## SiHCl2 + CH3Cl abstraction channel of the gas-phase SiHCl3 + CH3 reaction
ωB97X-D3(BJ) results
C-Cl distance (new bond in the second product): 1.77 Å
C-Cl Mayer bond order (new bond in the second product): 0.97
Hirshfeld charge on the C in the second product: -0.08 e

## gaseous CCl
PBE0-D3(BJ) results
C-Cl distance (centre to ligand): 1.644 Å
intrinsic atomic orbital charge on the central C: -0.22 e
Bader charge on the central C: 0.16 e

## gaseous ClCN⁻, doublet, anion of: cyanogen chloride
ωB97X-D3(BJ) results
C-Cl distance: 2.346 Å
C-N distance: 1.163 Å
Cl-C-N angle: 159 degrees

## gaseous CCl2BrI, name: bromodichloroiodomethane
ωB97X-D3(BJ) results
C-Cl distance (center to ligand): 1.756 Å
C-Br distance: 1.927 Å
C-I distance: 2.129 Å
Br-C-Cl angle: 109 degrees
Br-C-I angle: 109 degrees
Cl-C-Cl angle: 110 degrees

## gaseous CClI2, name: chlorodiiodomethyl radical
ωB97X-D3(BJ) results
C-Cl distance: 1.694 Å
C-I distance (center to ligand): 2.044 Å
Cl-C-I angle: 119 degrees
I-C-I angle: 120 degrees

## gaseous CClI3⁺, doublet, rearranged, cation of: chlorotriiodomethane
ωB97X-D3(BJ) results
C-Cl distance: 1.717 Å
shortest C-I distance: 2.093 Å